Simulation summary

With r²SCAN, we obtain for a substitutional molybdenum impurity at the zinc site (Mo(Zn)) in ZnO (charge +2, 2 unpaired electrons) (remark: rough, as an atom is too loosely held to be harmonic; its structure depends on the supercell's size) a stretching force constant between Mo and O (the 3 nearest O) of 16.3 eV/Å², a stretching force constant between Mo and O (the 4th nearest O) of 5.6 eV/Å² and a stretching force constant between Mo and O (the 5th nearest O) of 2.0 eV/Å².